{"formula": "rhombohedral In7AlP8", "sg": "R3m, no. 160", "xc": "PET-MAD-S 1.6+D3(BJ) (machine-learned potential)", "incompressibility [GPa]": 69}
{"formula": "orthorhombic TaNb2Si6", "sg": "C222, no. 21", "xc": "MACE-MPA-0 (machine-learned potential)", "incompressibility [GPa]": 238}
{"formula": "tetragonal MgHfZn", "sg": "P4/nmm, no. 129", "xc": "MACE-MPA-0 (machine-learned potential)", "remark": "doubtful: it relaxed to a cell whose proportions differ from the given one's by over 8%", "incompressibility [GPa]": 69}
{"formula": "orthorhombic InAl3P2SbAs", "sg": "Amm2, no. 38", "xc": "PET-MAD-S 1.6 (machine-learned potential)", "incompressibility [GPa]": 64}
{"formula": "cubic MgScPtAu", "sg": "F-43m, no. 216", "xc": "PBEsol", "incompressibility [GPa]": 125}
{"formula": "triclinic CsMgBeCl5", "sg": "P1, no. 1", "xc": "HSE06", "incompressibility [GPa]": 7}
{"formula": "Ga4AlP3Sb2", "sg": "R3m", "xc": "PET-MAD-S 1.6 (machine-learned potential)", "incompressibility [GPa]": 65}
{"formula": "cubic HfRhNiSn", "sg": "F-43m, no. 216", "xc": "HISS", "incompressibility [GPa]": 191}
{"formula": "trigonal Ga9NAs8", "sg": "P31m, no. 157", "xc": "GFN1-xTB (tight binding)", "incompressibility [GPa]": 59}
{"formula": "trigonal NbTaCN", "sg": "P31m, no. 157", "xc": "PBEsol", "incompressibility [GPa]": 290}
{"formula": "LuScN2", "sg": "C2/m", "xc": "SevenNet-0 (machine-learned potential)", "incompressibility [GPa]": 194}
{"formula": "rhombohedral Ca3SeO6", "sg": "R-3, no. 148", "xc": "MACE-MPA-0+D3(BJ) (machine-learned potential)", "incompressibility [GPa]": 124}
{"formula": "tetragonal W4MoAl", "sg": "P4/mmm, no. 123", "xc": "PBEsol", "incompressibility [GPa]": 257}
{"formula": "Ca4Mg4SeSTe6", "sg": "Pm", "xc": "PET-MAD-S 1.6 (machine-learned potential)", "incompressibility [GPa]": 33}
{"formula": "Sr2PdPtSn6", "sg": "Amm2", "xc": "PET-MAD-S 1.6 (machine-learned potential)", "incompressibility [GPa]": 62}
{"formula": "trigonal In3PAsSb", "sg": "P3m1, no. 156", "xc": "LDA", "incompressibility [GPa]": 58}